Simulation summary

sodium ferrate (Na₂FeO₄) (Cmcm) | r²SCANh | net magnetic moment: 0.0 μB/atom
Mn2NbO3F3 (P21) | r²SCAN+U | net magnetic moment: 0.0 μB/atom
ScPd₂Au (Pmmn) | r²SCAN | net magnetic moment: 0.0 μB/atom
CaWO4 (I41/a) | r²SCAN | net magnetic moment: 0.0 μB/atom
LiDy₄CoO₈ (C2/m) | r²SCAN+U (remark: 4f moments left out) | net magnetic moment: 0.0 μB/atom
AgScSe₂ (R-3m) | r²SCAN | net magnetic moment: 0.0 μB/atom
Co₃O₅(OH) (Pmn2₁) | r²SCAN | net magnetic moment: 0.2 μB/atom
LiMn3O6 (Cm) | r²SCAN+U | net magnetic moment: 1.0 μB/atom